Computed values

hydroxylated wurtzite ZnO(0001), with 5.6 bridging OH per nm², after adsorbing 5.5 HCl per nm², reaction HCl(g) → HCl(surface, split or whole), 1.08 nm² cell by rev-vdW-DF2//r2SCAN+rVV10 (remark: not checked against measurements; a rebuilt layer, which a real surface needn't reach; the polar slab has an unscreened field) -> mean reaction energy (from zero up to this coverage) -1.85 eV, mean reaction energy (from 3.7 per nm² up to this coverage) -1.49 eV
w-AlN, (V_N + C_N) complex, charge +3, spin 1/2, about Cs symmetry, nucleus: N with 4 Al at 1.80 to 1.92 Å, 3.1 Å from the atom with the most spin, mean of 2 alike by r2SCAN on HSE06 geometries -> quadrupole coupling eQVzz/h of ¹⁴N -0.43 MHz, net spin on the atom (in its Voronoi cell) 0.015 electrons
Ru(CH3NC(CH2)NCH3)(Me-amd) adsorbed on Ru(10-11), Me-amd: N,N'-dimethylacetamidinate by rev-vdW-DF2 -> net Bader charge on the adsorbate -0.80 e, work function change on adsorption (one adsorbate per 1.59 nm²) -1.34 eV, highest harmonic wavenumber of the adsorbate 3122 cm-1
diffusion of the Co vacancy along the coincidence interface of B20 CoSi(001) with Ta-terminated WC-type TaN(0001), 8:21 coincidence cell, rotation angle 0°, TaN strained by -0.5% and -1.5% by DFT (PBEsol) (remark: the same calculation in r2SCAN missed its lab check; an idealized interface; not relaxed in its magnetic state; the interface was relaxed in a higher electronic state) -> migration barrier (along [100]) 3.02 eV, migration barrier (along [010]) 3.06 eV
amorphous InGaZnO4, Zn atom (bonded to 4 O; 2.51 Å from the defect) at interstitial H (charge +1; as a hydroxyl; nearest metals Ga at 2.5 Å, Zn at 2.5 Å, Zn at 2.7 Å, Ga at 2.8 Å and Ga at 3.0 Å) by HSE06 on r2SCAN geometries (remark: such values missed their lab check; a learned potential made the glass; includes a lasting rearrangement of the glass; the sign means little, as η is near 1) -> quadrupole coupling C_Q of ⁶⁷Zn -15.8 MHz
amorphous HfO2 with 6.7×10¹⁴ OH/cm², reaction O-H* + HfCp2Cl2 → O-Hf(C5H5)Cl2* + CpH (HfCp2Cl2 = dichlorobis(cyclopentadienyl)hafnium) at a full inhibitor layer of butanethiol (bound by BuSH + OH* → C4H9S* + H2O; 3.3 per nm²), less one molecule per cell,, supercell area 1.19 nm², p_gas = 10 Pa by transition-state theory on HSE06-D3(BJ)//r2SCAN+rVV10 (remark: not checked against measurements; from a constrained structure, not a true saddle; one patch of a glass that a learned potential made; with estimated vibrations) -> log10 of the rate constant of the reaction from the adsorbed state in s⁻¹ (250 °C) 0.0
the gas-phase ion-pair formation e⁻ + InH2(OMe) → InH2⁺ + OCH3⁻ + e⁻ by r2SCAN-D4//ωB97X-D3(BJ) (remark: not checked against measurements) -> thermochemical threshold energy at 0 K 8.52 eV
wurtzite AlN alloyed with Sc at 50% of cation sites, with Sc filling contiguous (0001) planes in turn, free of stress, Al24Sc24N48 per cell, coherent 180° polarization switching through the hexagonal layered form by DFT-LDA (remark: the same calculation in r2SCAN+rVV10 missed its lab check; real films switch at far lower fields) -> intrinsic coercive field from the path's steepest slope (forward) 11.6 MV/cm, intrinsic coercive field from the path's steepest slope (backward) 11.5 MV/cm
rhombohedral Sb2Te3, Cu_Sb defect by HSE06 + a hydrogenic model with r2SCAN's band mass (remark: an unsure finite-size correction; spin-orbit coupling matters here, and is left out; less sure for a partly filled d or f shell; this method missed its lab check) -> transition level above valence band (0/-1) 0.00 eV, transition level below conduction band (0/-1) 0.43 eV, transition level above valence band (-1/-2) 0.00 eV, transition level below conduction band (-1/-2) 0.43 eV
F dopant at the O site of amorphous In-Ga-O with cation ratio In:Ga = 1:1, O site with d(O–Ga) = 1.83 Å and d(O–In) = 2.11, 2.16 Å in the defect-free cell by HISS (remark: a learned potential made the glass; not checked against measurements; one site in one model; includes a lasting rearrangement of the glass) -> transition level below conduction band (+1/-1) -0.19 eV
AlIr [Pm-3m], antisite disorder, LRO parameter 0.51, ordered = 1, random = 0 by DFT (PBEsol) (remark: the lattice partly rebuilt itself on relaxing; a cell changed shape, which a film might not allow; not fully relaxed) -> shortest distance from Al to the nearest Al 2.52 Å, shortest distance from Al to the nearest Ir 2.32 Å, shortest distance from Ir to the nearest Ir 2.57 Å
amorphous phase of In-Ga-Zn-O with 1:1:4 cation stoichiometry, Ga atom (bonded to 4 O; 3.91 Å from the defect) at an O vacancy (charge +2; the missing O was bonded to 1 In, 1 Ga and 1 Zn; nearest metals Ga at 1.9 Å, In at 2.1 Å, Zn at 2.3 Å, Zn at 3.2 Å and Zn at 3.3 Å) by DFT (r2SCAN) (remark: such values missed their lab check; a learned potential made the glass; includes a lasting rearrangement of the glass) -> quadrupole coupling C_Q of ⁷¹Ga -9.7 MHz, field-gradient asymmetry η 0.81
fcc Rh(111) dosed at random with O to 14.0 atoms/nm² and then annealed, mean of 2 realizations, slab cross-section 100 Å² by LAK + Boltzmann transport (remark: the same calculation in r2SCAN missed its lab check; some of the deposited atoms didn't stay) -> diffuseness 1 - p of electron scattering (share of drift momentum lost, 0 if specular) 0.887, added resistivity times thickness per surface of a thick film 4.59 μΩ cm nm
Al(N(CH3)2)(CH3)2 adsorbed at the Al/Sc-terminated (111) face of Al3Sc by rev-vdW-DF2 (remark: this method missed its lab check) -> adsorption energy (negative if bound) -1.65 eV, formation energy (against Al(s), CH4(g), NH3(g) and H2(g)) 1.19 eV
calcium–bromine neutral-atom pair in isolation, lab energies for Ca on stationary Br, classical scattering off the repulsive wall of the lowest electronic state found by scalar-relativistic r2SCAN (remark: not checked against measurements) -> nuclear stopping cross section (at 150 eV) 282 eV Å², nuclear stopping cross section (at 450 eV) 492 eV Å², nuclear stopping cross section (at 1502 eV) 791 eV Å², nuclear stopping cross section (at 4505 eV) 1160 eV Å²
substrate-free brookite-type TiO2 film ((210) orientation, 5 cation layers), Miller indices referred to a 9.2 × 5.4 × 5.1 Å cell, clean surface by r2SCAN+rVV10 (remark: not checked against measurements; the k-mesh can miss a band edge) -> electron affinity (from the bulk band edge, mean of both faces) 4.82 eV
HCl-induced splitting of GeH2(SiH3)-SiH3 (SiGe model cluster) at its Ge–Si bond under aqueous conditions, 3 additional explicit water molecules, 1 M preassociated etchant, direct pathway without adduct formation by ωB97M-V/C-PCM//B3LYP-D4 (remark: this method missed its lab check; ωB97M-V's barriers for Ge and SiGe are far above those from measured etch rates) -> Gibbs energy barrier at 25 °C (largest rise from the reactants or any minimum reached first) 162.2 kJ/mol, log10 of the Eyring rate per bond in s⁻¹ (25 °C, 1 mol/L of preassociated etchant) -15.6
Mo(H2O)(NH2)* → Mo(NH2)* + H2O* on the Mo/N-terminated β-Mo2N(001) surface by harmonic transition-state theory on optB88-vdW//rev-vdW-DF2 (remark: the same calculation in rev-vdW-DF2 missed its lab check on barriers; the saddle is mainly another motion than the bond's breaking) -> log10 of the forward rate constant in s⁻¹ (200 °C) 5.6, log10 of the forward rate constant in s⁻¹ (300 °C) 7.0, log10 of the forward rate constant in s⁻¹ (400 °C) 7.9, log10 of the backward rate constant in s⁻¹ (300 °C, per site at unit coverages) 9.0
gaseous B(CF3)Cl2⁺, doublet, cation of: dichloro(trifluoromethyl)borane by ωB97X-D3(BJ) -> Hirshfeld charge on the B atom 0.26 e, Hirshfeld charge on the trifluoromethyl ligand 0.36 e, Hirshfeld charge on each Cl atom 0.19 e, Hirshfeld spin population on the B atom 0.15, Hirshfeld spin population on the trifluoromethyl ligand 0.63, Hirshfeld spin population on each Cl atom 0.11
gas-phase dissociation WOF4(NHMe2)⁺ (in loosely held pieces) → WOF3(NHMe2)⁺ + F by ωB97M-V//ωB97X-D3(BJ) (remark: not checked against measurements) -> dissociation energy at 0 K 3.06 eV
amorphous In-Ga-Zn oxide (In:Ga:Zn = 5:1:3), O atom (bonded to 3 In and 1 Zn; to 2 In and 1 Zn without the defect; 2.75 Å from the defect) at an O vacancy holding one H (charge +1; as H on metal; the missing O was bonded to 3 In and 1 Zn; nearest metals Zn at 1.6 Å, In at 2.1 Å, In at 2.6 Å, Zn at 3.0 Å and In at 3.0 Å) by DFT (r2SCAN) (remark: not checked against measurements; a learned potential made the glass; without the cell's charged background, about 0.2 eV higher per unit of positive charge; with the core hole its sign may differ) -> initial-state O 1s binding-energy shift (relative to its element's mean in the defect-free film) 0.51 eV, initial-state O 1s binding-energy shift (relative to the same atom without the defect) 0.58 eV
amorphous phase of In-Ga-Zn-O with 1:2:1 cation stoichiometry, O atom (bonded to 1 In, 2 Ga and 1 Zn; 3.10 Å from the defect) at an O vacancy holding one H (charge +1; as H on metal; the missing O was bonded to 1 In, 2 Ga and 1 Zn; nearest metals Ga at 1.8 Å, In at 2.0 Å, Ga at 2.5 Å, Zn at 2.6 Å and Ga at 3.7 Å) by DFT (r2SCAN) (remark: such values missed their lab check; a learned potential made the glass) -> quadrupole coupling C_Q of ¹⁷O 1.95 MHz, field-gradient asymmetry η 0.59
zincblende GaP [F-43m], P_Ga defect, charge +2, atom: P with 4 P at 2.24 Å, part of the defect by DFT (r2SCAN) -> Bader charge of P (ground state) 0.03 e, change in the Bader charge of P (from the perfect crystal) 0.83 e
free-standing (010) slab of monoclinic (P21/c) ZrO2 with 6 cation layers, in-plane cell optimized, areas taken as A_0 (as cut), no surface passivation by r2SCAN+rVV10 (remark: not checked against measurements) -> surface energy (mean of both faces) 1.55 J/m2, energy relative to the bulk monoclinic (P21/c) phase 433.3 meV per cation, magnitude of the difference between its faces' vacuum levels 0.00 eV
C [Fd-3m], Au on C's site, in its lowest form at each charge by DD-r2SCAN (remark: the spin is unsure) -> lowest principal value of the elastic dipole (positive if it expands the crystal) (charge +1, Fermi level at the valence band top) 34.4 eV, middle principal value of the elastic dipole (positive if it expands the crystal) (charge +1, Fermi level at the valence band top) 48.8 eV, highest principal value of the elastic dipole (positive if it expands the crystal) (charge +1, Fermi level at the valence band top) 48.8 eV
hydrogenated amorphous silicon nitride (SiN:H) with 20% H (modelled as Si44N62H26), reaction Si-H + CH3OH → Si-OCH3 + H2 of one molecule with one Si-H bond, lowest found in a search over such bonds by PBE0-D3(BJ) on r2SCAN+rVV10 geometries (remark: barely checked against measurements; the glass is a bond-switching model; probably about 0.2 eV too low, to judge by coupled cluster on molecules) -> transition-state energy (relative to the free gas and the empty glass) 0.72 eV
N(CH3)2* + N2H4* → HN(CH3)2* + NH2NH* on Mo(321) by harmonic transition-state theory on optB88-vdW//rev-vdW-DF2 (remark: the same calculation in rev-vdW-DF2 missed its lab check on barriers; a much lower path may exist) -> log10 of the forward rate constant in s⁻¹ (200 °C, per site at unit coverages) 1.8, log10 of the forward rate constant in s⁻¹ (300 °C, per site at unit coverages) 3.6, log10 of the forward rate constant in s⁻¹ (400 °C, per site at unit coverages) 4.9, log10 of the backward rate constant in s⁻¹ (300 °C, per site at unit coverages) 4.5
surface step Al(acac)Cl2(ads) → Al(acac)Cl(ads) + Cl(ads) on RhAl(110) (Al/Rh termination), acac: acetylacetonate by harmonic transition-state theory on rev-vdW-DF2 (remark: this method missed its lab check on barriers) -> log10 of the forward rate constant in s⁻¹ (200 °C) 8.6, log10 of the forward rate constant in s⁻¹ (300 °C) 9.3, log10 of the forward rate constant in s⁻¹ (400 °C) 9.8, log10 of the backward rate constant in s⁻¹ (300 °C, per site at unit coverages) 6.6, log10 of the reaction probability per collision from the gas (300 °C) 0.0
amorphous-phase SiO2, one Kr atom, in the ring of 7 Si and 7 O forming one cell's limiting constriction, whose centre lies 2.11 Å from the nearest atom of the undistorted network, shortest contact 2.77 Å for Kr···O by r2SCAN+rVV10 (remark: a learned potential made the glass) -> length of the hop over the barrier 4.9 Å, largest net move of an atom of the glass in the hop over the barrier 0.7 Å, barrier of that single hop from its shallower side (at coarser settings) 1.05 eV, barrier of that single hop from its deeper side (at coarser settings) 1.34 eV
Ti(C6H6)2(ads) → Ti(C6H6)(ads) + C6H6(ads) on γ-TiAl(110) with Al termination by optB88-vdW//rev-vdW-DF2 (remark: this method puts whole depositions too far uphill) -> reaction energy (each species adsorbed separately) -1.52 eV
solid Cu(C8H14NO)2 (C8H14NO has SMILES CC([O-])=CC(C)=NC(C)C), molecular crystal, space group C2/c, 2 formula units per primitive cell by PBE0-D4//rev-vdW-DF2 (remark: the same calculation in rev-vdW-DF2 missed its lab check on differences between like compounds; melting and decomposition are ignored; this method overstates metal-organics' vapor pressures, on average over tenfold) -> log10 of the vapor pressure in Pa (25 °C) -1.4, log10 of the vapor pressure in Pa (100 °C) 2.3, log10 of the vapor pressure in Pa (150 °C) 4.0, log10 of the vapor pressure in Pa (200 °C) 5.4, sublimation temperature at a vapor pressure of 1 Torr 369 K
CdCl2-type Cl2Co by r2SCAN+rVV10//rev-vdW-DF2 (remark: open d shells are described poorly without a U; only collinear orders in a small cell were searched) -> net magnetic moment per formula unit 0.00 μB, largest atomic moment 2.61 μB; vs measured: ordered moment = 3.1 μB (rhombohedral, for Co, neutron diffraction)